Calculated properties

At the an optimally tuned hybrid (PBE-based) level, quartz-type BPO4 in P3121 shows a calculated E_g^dir − E_g (optimally tuned hybrid) of 0.15 eV, a tuned fraction of short-range exact exchange of 37.2 % and a position variance ⟨r²⟩ − ⟨r⟩² of the tuning Wannier function of 1.19 Å².
According to an optimally tuned hybrid (PBE-based, with a spin-orbit correction), ilmenite AgSbO3 in R-3 has a calculated E_g^dir − E_g (optimally tuned hybrid) of 0.02 eV.
At the an optimally tuned hybrid (PBE-based, with a spin-orbit correction) level, orthorhombic rhodium niobium oxide RhNbO4 in Cmm2 shows a calculated E_g^dir − E_g (optimally tuned hybrid) of 0.10 eV.
According to an optimally tuned hybrid (PBE-based, with a spin-orbit correction), rhombohedral calcium cadmium oxide CaCdO2 in R-3m has a calculated E_g^dir − E_g (optimally tuned hybrid) of 0.57 eV.
At the an optimally tuned hybrid (PBE-based, with a spin-orbit correction) level, orthorhombic TlAgHgTeSe in Cmc21 shows a calculated E_g^dir − E_g (optimally tuned hybrid) of 0.27 eV.
According to an optimally tuned hybrid (PBE-based, with a spin-orbit correction), trigonal strontium lead sulfide Sr2PbS3 in P-3m1 has a calculated E_g^dir − E_g (optimally tuned hybrid) of 0.00 eV.
According to an optimally tuned hybrid (PBE-based, with a spin-orbit correction), RbYW2O8 in P4/nnc has a calculated E_g^dir − E_g (optimally tuned hybrid) of 0.07 eV.
At the an optimally tuned hybrid (PBE-based) level, triclinic Na2C2O4 in P-1 shows a calculated E_g^dir − E_g (optimally tuned hybrid) of 0.26 eV, a tuned fraction of short-range exact exchange of 36.8 % and a position variance ⟨r²⟩ − ⟨r⟩² of the tuning Wannier function of 1.48 Å².
According to an optimally tuned hybrid (PBE-based, with a spin-orbit correction), Cs2PtP2 in Cmcm has a calculated E_g^dir − E_g (optimally tuned hybrid) of 0.22 eV.
According to an optimally tuned hybrid (PBE-based, with a spin-orbit correction), Bi3O4I in P4/mmm has a calculated E_g^dir − E_g (optimally tuned hybrid) of 0.27 eV.
At the an optimally tuned hybrid (PBE-based, from PBEsol's permittivity, with a spin-orbit correction) level, monoclinic Cd3AsI3 in Cm (permittivity: PBEsol) shows a calculated E_g^dir − E_g (optimally tuned hybrid) of 0.00 eV.
At the an optimally tuned hybrid (PBE-based, with a spin-orbit correction) level, tetragonal KBr2F in P4/mmm shows a calculated E_g^dir − E_g (optimally tuned hybrid) of 0.00 eV.